First-principles data

ZrSSe (P6_3mc), neutral Se vacancy, 24-atom cell by LDA (remark: doubtful: the moment doesn't fit the electron count, so bands are partly filled on this k-mesh) => net spin moment of the cell 1.746 μB, largest spin moment on one atom 0.483 μB
Mg2CdZn2Te5 (P1), In replacing Zn (site 1 of 2), 1 in 6 by r2SCAN (remark: doubtful) => net spin moment of the cell 0.111 μB, largest spin moment on one atom 0.025 μB
ε-molybdenum trioxide, Pd replacing Mo, 1 in 8 by rVV10 (remark: doubtful: the cell isn't fully relaxed) => net spin moment of the cell 2 μB, largest spin moment on one atom 0.878 μB
Ca6ZrSe8 (Fm-3m), neutral Zr-on-Ca antisite defect, 30-atom cell by r2SCAN (remark: doubtful: the moment doesn't fit the electron count, so bands are partly filled on this k-mesh) => net spin moment of the cell 1.555 μB, largest spin moment on one atom 0.730 μB
SiGe (P-4m2), neutral Ge vacancy (next to 2 Ge and 2 Si), 64-atom cell by LDA (remark: doubtful) => net spin moment of the cell 0.000 μB
AlB3N4 (P-43m), neutral N vacancy, 64-atom cell by PBEsol => net spin moment of the cell 0.999 μB, largest spin moment on one atom 0.115 μB
pyrite-type SnO2 (Pa-3), W substituting for Sn, 1 in 8 by PBEsol (remark: doubtful: the moment doesn't fit the electron count, so bands are partly filled on this k-mesh) => net spin moment of the cell 1.5 μB, largest spin moment on one atom 0.932 μB
bismuth monobromide (P-1), Sn replacing Bi (site 1 of 4), 1 in 16 by MGGAC => net spin moment of the cell 0.998 μB, largest spin moment on one atom 0.286 μB
GaAl6BN8 (F-43m), neutral N vacancy (next to 3 Al and 1 Ga), 32-atom cell by DD-r2SCANH (remark: doubtful: the run may have ended in a false, metastable or unconverged electronic or spin state) => net spin moment of the cell 0.500 μB, largest spin moment on one atom 0.045 μB
Sr4N2HBr (R-3m), neutral H vacancy, 32-atom cell by MGGAC => net spin moment of the cell 1.008 μB, largest spin moment on one atom 0.017 μB
In3AlN4 (Amm2), neutral In vacancy (site 2 of 2), 32-atom cell by r2SCAN => net spin moment of the cell 3 μB, largest spin moment on one atom 0.652 μB
Ba2TeS4 (P21/m), P substituting for S (site 1 of 3), 1 in 16 by PBEsol => net spin moment of the cell 1 μB, largest spin moment on one atom 0.290 μB
Ni2GaO4 (I4_1/amd), Co replacing Ni, 1 in 8 by HSE06 => net spin moment of the cell 11 μB, largest spin moment on one atom 1.541 μB
Mg3Cd3Se2Te4 (P3m1), vanadium replacing Cd (site 1 of 3), 1 in 9 by MS0 => net spin moment of the cell 3 μB, largest spin moment on one atom 2.530 μB
chalcopyrite copper gallium telluride, Se replacing Cu, 1 in 16 by r2SCAN => net spin moment of the cell 1 μB, largest spin moment on one atom 0.331 μB
zircon-type ZrSiO4, Li replacing Zr, 1 in 6 by LDA => net spin moment of the cell 2.993 μB, largest spin moment on one atom 0.244 μB